When the band of the symmetric Mo-Cl stretch of Cl bonded to Mo (mixed with the skeletal bend at Mo bonded to two Cl and three O; torsion of OH bonded to Si; one mode per cell) at the reacting site after the step O-MoOCl3* + H2O → O-MoOCl2(OH)* + HCl (earlier: MoOCl4 binds at O-H and loses Cl as HCl) on OH-terminated α-cristobalite SiO2(101) with 4.9 single Si-OH groups per nm² (lateral cell size 1.6 nm²) is calculated with r2SCAN+rVV10 (remark: the product may have lower forms; less sure, as it couples to atoms that were held), the band composition (share of the assigned motion) is 53 %.